Simulation summary

r2SCAN+D3(BJ) gives HfSnS₄ (C2/m) (-3% biaxial strain in the (100) plane) an energy relative to the unstrained cell of 22.57 meV/atom and a mean in-plane stress, positive in tension of -5.445 GPa.

SCAN predicts that PbTe (P6₃/mmc) (+1% uniaxial strain along [0001]) has an energy relative to the unstrained cell of 0.489 meV/atom and a uniaxial stress, positive in tension of 0.497 GPa.

SevenNet-l3i5 (machine-learned potential) predicts that UCo₂Ge₂ (I4/mmm) (+2.4% biaxial strain in the (001) plane) has an energy relative to the unstrained cell of 8.253 meV/atom and a mean in-plane stress, positive in tension of 3.540 GPa.

Hartree-Fock predicts that CdHg3Zn4Se8 (P3m1) (-0.8% biaxial strain in the (10-10) plane) has an energy relative to the unstrained cell of 1.061 meV/atom and a mean in-plane stress, positive in tension of -0.756 GPa.

PET-OMat-S (machine-learned potential) predicts that SrHg₂Ga₂ (P4/nmm) (-2% biaxial strain in the (110) plane) has an energy relative to the unstrained cell of 3.778 meV/atom and a mean in-plane stress, positive in tension of -1.184 GPa.

PET-OMat-S (machine-learned potential) gives PuGe (Pnma) (+1.5% biaxial strain in the (100) plane, other dimensions held) (remark: doubtful: it relaxed to a cell whose proportions differ from the given one's by over 8%) an energy relative to the unstrained cell of 4.726 meV/atom and a mean in-plane stress, positive in tension of 2.024 GPa.

r2SCAN+D3(BJ) predicts that NbF₄ (I4/mmm) (+3% biaxial strain in the (001) plane) has an energy relative to the unstrained cell of 22.82 meV/atom and a mean in-plane stress, positive in tension of 8.556 GPa.

SevenNet-l3i5 (machine-learned potential) predicts that RuRhCo₂Al₄ (I4/mmm) (+1.5% biaxial strain in the (001) plane, other dimensions held) has an energy relative to the unstrained cell of 7.593 meV/atom and a mean in-plane stress, positive in tension of 6.131 GPa.